DFT results

[MACE-MPA-0 (machine-learned potential)] CsPS3 [Immm], neutral sulfur vacancy (4-fold site), 40-atom cell, from the pure elements: formation energy = 0.8 eV
[HSE06] BaCu2In [R-3m], neutral copper vacancy, 32-atom cell, from the pure elements (remark: doubtful: it includes the strain energy of another functional's geometry): formation energy = 0.5 eV